Simulation summary

HSE06 gives K2NiF4-type K2FeF4 a computed band-gap energy of 3.6 eV.